{"compound": "In3PAs2(100) slab", "space_group": "Imm2, No. 44", "system": "8.5 Å film", "method": "LAK", "electron affinity [eV]": 3.84}
{"compound": "AuAsO3(100) slab", "space_group": "C2/m, No. 12", "system": "4.8 Å film", "method": "HLE17", "electron affinity [eV]": 6.63}
{"compound": "Cd4HgS3Te2(010) slab", "space_group": "Cm, No. 8", "system": "4.3 Å film", "method": "r²SCAN", "electron affinity [eV]": 3.55}
{"compound": "BeZn2STe2(10-10) slab", "space_group": "P6_3mc, No. 186", "system": "3.5 Å film", "method": "HSE12+SOC", "electron affinity [eV]": 2.63}